[DFT-r2SCAN] WCo2Ni (space group I-4m2), neutral Ni-on-Co antisite (site 2 of 2), 36-atom cell, from the pure elements: E_f = -0.08 eV
[optPBE-vdW] AgAlY (space group #157), Mg dopant on an Ag site (MgAg) (next to 6 Al and 3 Y), 1 of 9 replaced (remark: doubtful: it includes the strain energy of another functional's geometry): substitution energy = 0.73 eV
[r2SCAN+SOC] orthorhombic Np(001) slab, d_slab = 5.9 Å: work function Φ = 2.87 eV
[DFT-PBEsol] AsPSb2Sr6 (space group #25): calculated bandgap energy = 0.77 eV
[DFT-HSE06] Bi2In3Sr2(110) slab (space group #12), d_slab = 9.5 Å (remark: doubtful: it includes the strain energy of another functional's geometry): surface energy per unit area = 0.34 J/m2
[SOGGA] AgAu3Ga4Y2 (space group #115), neutral Y interstitial (Y_i), pure-element reservoirs, 30-atom supercell (remark: doubtful: it includes the strain energy of another functional's geometry): E_f = 1.12 eV
[r2SCAN+rVV10] Ti3W4(100) slab (space group #42), d_slab = 7.9 Å: electronic DOS in a window of about ±0.2 eV centered on the Fermi energy = 1.099 states/eV per atom
[PET-MAD-S 1.6 (machine-learned potential)] Cs4Pb4I7Cl5 (space group Pm): formation energy = -1.52 eV per atom
[DFT-HSE06] Al2AsGa2P3(11-20) slab (space group #156), d_slab = 3.9 Å: calculated minimum vertical band gap = 2.906 eV
[PBEsol+D3(BJ)-ATM] InPt2U2 (space group #127) (remark: not the ground state): magnetic moment per atom = 0.63 μ_B/atom
[DFT-HSE06] C2Hf4InZn (space group #187): electronic DOS in a window of about ±0.4 eV centered on the Fermi energy = 0.361 states/eV per atom
[DFT-PBEsol] MoNi2(10-10) slab (space group #191), d_slab = 10.5 Å: electronic DOS in a window of about ±0.2 eV centered on the Fermi energy = 1.108 states/eV per atom
[r2SCAN+D3(BJ)] HfO8SiSn2(001) slab (space group #71), d_slab = 10.0 Å: conduction band minimum below the vacuum level = 5.02 eV
[DFT-PBEsol] tetragonal NbO4Y(001) slab (space group #88), d_slab = 13.6 Å: surface energy per unit area = 0.92 J/m2
[DFT-PBEsol] AgCdLiS2Se2Si (space group #1): formation energy = -0.64 eV per atom
[DFT-PBEsol] BiInS4Zn (space group #74), neutral vacant In site (VIn), pure-element reservoirs, 28-atom supercell: E_f = 3.93 eV